DFT results

At the r²SCAN level, an O atom (bonded to 2 In and 2 Ga; 3.90 Å from the defect) at an O vacancy (charge +2; the missing O was bonded to 1 In, 2 Ga and 1 Zn; nearest metals Ga at 2.1 Å, In at 2.2 Å, Ga at 2.3 Å, Zn at 2.4 Å and Ga at 3.6 Å) in amorphous InGaZnO4 generated with a cooling rate of 270 K/ps (remark: not checked against measurements; a learned potential made the glass; without the cell's charged background, about 0.2 eV higher per unit of positive charge; with the core hole its sign may differ) shows an O 1s BE shift (initial state only) vs. mean O BE of the defect-free film of 1.05 eV and an O 1s BE shift (initial state only, same atom, defective minus pristine) of 0.46 eV.